r²SCAN predicts that heavily Si-doped InN (P6₃mc) at a doping level of 4.5×10²⁰ cm⁻³ (1.39% of In replaced) (periodic dopant array, charge state q = 0, cell fixed to the undoped r2SCAN lattice, local symmetry 3m) (remark: not checked against measurements) has a mean nearest-neighbor distance of Si of 1.807 Å, a shortest nearest-neighbor distance of Si of 1.805 Å, a longest nearest-neighbor distance of Si of 1.808 Å, a displacement of Si from the lattice site of 0.01 Å and a mean nearest-neighbor distance of the replaced atom in the undoped host of 2.163 Å.